First-principles data

| formula | case | theory | remark | segregation energy from a substitutional site in bulk Mo (negative if bound) (most stable site) [eV] |
|---|---|---|---|---|
| F at the Σ11 (332)[1-10] symmetric tilt grain boundary in bcc Mo | one solute atom per 0.93 nm² | RPBE | the same calculation in r2SCAN missed its lab check | -2.09 |